Computed values

crystal  space group  case  functional  remark  result
monoclinic HfO₂  P2₁/c  lanthanum–strontium complex (La_Hf–Sr_Hf)  PBE0  the host may rearrange around La_Hf–Sr_Hf(-1); the host may rearrange around Sr_Hf(0)  binding energy (positive if they attract) (La_Hf(-1) + Sr_Hf(0) → La_Hf–Sr_Hf(-1)) 0.56 eV
V₂O₃  Iba2  (0 1 1) surface plane, terminated by O over VO, O and 2 V, from the bulk band edges  r2SCAN+U  -  ionization potential 4.3 eV
NbP₂Se₆  P1  -  r2SCAN+rVV10  -  layer net moment 1 μB per formula unit; layer thickness between outermost nuclei 3.45 Å; layer spacing in the crystal 6.56 Å; shortest contact between layers 3.77 Å
GaGeTe  R3̄m  germanium vacancy (V_Ge), under the most favorable growth conditions for the defect  r2SCAN+rVV10 with HSE06 band edges  -  formation energy with Fermi level at valence band top (charge 0) 1.88 eV; formation energy with Fermi level at valence band top (charge -1) 1.91 eV; formation energy with Fermi level at valence band top (charge -2) 2.01 eV